formula & case & functional & remark & result \\
\hline
hydroxylated rutile SnO2(110), with 4.7 terminal OH and 4.7 bridging OH per nm² & etch step *Sn + *OH + HF(g) + HF(g) → *Sn-F + HF(g) + H2O(g) (HF turning OH into H2O, with a second HF as the proton's relay), A$_{cell}$ = 1.29 nm² & rev-vdW-DF2//r2SCAN+rVV10 & not checked against measurements; sensitive to the slab's thickness & combined adsorption energy E$_{ads}$ of both molecules in the pre-reaction complex (negative if favourable) -1.14 eV; reaction energy ΔE$_r$ (free reactants → free products) -0.18 eV; energy of reaction from infinitely separated reactants to surface-bound products prior to desorption -1.29 eV; desorption energy E$_{des}$ of both gas-phase products 1.11 eV \\
hydroxylated α-quartz SiO$_2$(10$\bar{1}$0) with 7.6 vicinal silanols nm⁻² & etch step (*O)2SiF2 + HF(g) + H2O(g) → (*O)SiF3 + *OH + H2O(g) (HF breaking the Si-O back bond, with H2O as the proton's relay; once the site has reacted with 1 HF), A$_{cell}$ = 1.31 nm² & rev-vdW-DF2//r2SCAN+rVV10 & not checked against measurements & combined adsorption energy E$_{ads}$ of both molecules in the pre-reaction complex (negative if favourable) -1.26 eV; reaction energy ΔE$_r$ (free reactants → free products) -0.31 eV; reaction energy E$_{rxn}$ (separated reactants to separated products, best of the sites sampled) -0.56 eV; energy of reaction from infinitely separated reactants to surface-bound products prior to desorption -0.26 eV \\
hydroxylated bixbyite In$_2$O$_3$ (111) surface at a bridging-OH density of 3.4 nm⁻² & etch step *In + *OH + HCl(g) + H2O(g) → *In-Cl + H2O(g) + H2O(g) (HCl turning OH into H2O, with H2O as the proton's relay), A$_{cell}$ = 1.78 nm² & HSE06-D3(BJ)//r2SCAN+rVV10 & not checked against measurements & combined adsorption energy E$_{ads}$ of both molecules in the pre-reaction complex (negative if favourable) -1.09 eV; reaction energy ΔE$_r$ (free reactants → free products) -1.16 eV; energy of reaction from infinitely separated reactants to surface-bound products prior to desorption -2.65 eV \\
β-Si$_3$N$_4$(0001) with surface group densities of 6.0 nm⁻² for NH$_2$ and 6.0 nm⁻² for NH & etch step (*N)2(*NH)SiF + HF(g) + H2O(g) → (*N)2SiF2···*NH2 + H2O(g) (HF adding across the Si-N back bond (to *NH), with H2O as the proton's relay; biaxially strained by +4%), A$_{cell}$ = 1.62 nm² & r2SCAN+rVV10 & not checked against measurements & combined adsorption energy E$_{ads}$ of both molecules in the pre-reaction complex (negative if favourable) -1.45 eV \\